Computed values

Task: estimate the PBE+D3 result for GaAlNP(010) (Cm) (t_film = 7.0 Å).
Answer: ionization potential 4.89 eV

Task: estimate the GGA-PBEsol result for Se-site Cl (Cl_{Se}) (site 1 of 3) in ordered PbSn2S1.5Se1.5 (Pm) (substitution level 1/6).
Answer: lattice parameter along the a axis 7.242 angstrom, lattice parameter b 4.203 angstrom, unit-cell parameter c 10.18 angstrom, average of the 6 shortest interatomic distances from the doping site 3.051 angstrom and atomic volume change ΔΩ/Ω0 0.916 %

Task: estimate the GGA-PBEsol result for ScIn2GaO6 (R3).
Answer: theoretical width of the largest electronic gap close to EF 2.372 eV and theoretical energy of the lowest unoccupied state relative to the highest occupied state 2.372 eV

Task: estimate the GGA-PBEsol result for TiGaSb (Fdd2).
Answer: lattice parameter along the a axis 5.256 angstrom, lattice parameter b 9.204 angstrom, unit-cell parameter c 8.901 angstrom, ρ 7.385 g/cm3, avg. NN distance rNN 2.732 angstrom and shortest interatomic distance 2.721 angstrom

Task: estimate the LDA result for α-quartz GeO2 (P3221).
Answer: theoretical energy band gap 3.70 eV
As measured, it has a band gap of 6.6 eV (hexagonal, quartz type).

Task: estimate the GGA-PBE result for ordered Sn0.5Ge0.5 (I-4m2).
Answer: density of states within about 0.4 eV of the Fermi energy 0.474 states/eV per atom and mixing energy relative to Sn and Ge in the I41/amd structure 30.56 meV atom⁻¹

Q: What does CHGNet 0.3.0 (machine-learned potential) give for zinc-blende AlP (F-43m)?
A: The bulk modulus B0 is 94 GPa.
When it is measured, the bulk modulus is 95 GPa.

Q: What does GGA-PBE give for W(111) (t_film = 4.6 Å)?
A: The electron work function is 3.99 eV.
As measured, it has a work function of 4.6 eV ((111) face, clean substrate before CO adsorption).

Task: estimate the r²SCAN result for the (11-20) surface of α-NaFeO2 (R-3m) (9.2 Å film) (remark: not the ground state).
Answer: magnetic moment per atom 1.08 μ_B/atom

Q: What does LDA give for rock-salt TaC(110) (t_film = 6.3 Å)?
A: The electron work function is 4.22 eV.
Measurements on TaC (Fm-3m) find a work function of 3.93 eV (298 K).

Q: What does SevenNet-0 (machine-learned potential) give for the yttrium indium phosphide Y3InP4 (Pm-3m)?
A: The bulk modulus B0 is 89 GPa.

Q: What does GGA-PBEsol give for the (10-10) surface of zirconium vanadium nitride Zr2VN3 (P-3m1) (t_film = 8.1 Å) (remark: doubtful)?
A: The avg. NN distance rNN is 2.052 angstrom, the separation of the film's two opposite outermost atomic planes is 6.974 angstrom and the shortest interatomic distance is 1.851 angstrom.

Task: estimate the PBE+D4 result for a neutral O vacancy (V_{O}) (next to 1 Cu) in ordered CuIn0.5Ga0.5O2 (P-3m1) (32-atom simulation cell, with respect to the elemental phases) (remark: doubtful: it includes the strain energy of another functional's geometry).
Answer: formation energy E_f 3.44 eV

Q: What does r²SCAN give for a (110) film of TiO2 (about 10 Å thick, with Se for the outermost O)?
A: The magnetic moment per atom is 0.03 μ_B/atom.

Q: What does revPBE give for a slab model of the (0001) surface of tantalum silicide TaSi2 (~9 Å thick)?
A: The density of states within about 0.2 eV of the Fermi energy is 0.770 states/eV per atom.

Task: estimate the GGA-PBE result for P substituting for C in AgCd2CCl (P4mm) (1 in 8).
Answer: lattice parameter along the a axis 4.689 angstrom, unit-cell parameter c 4.488 angstrom, average of the 6 shortest interatomic distances from the doping site 2.519 angstrom and atomic volume change ΔΩ/Ω0 3.657 %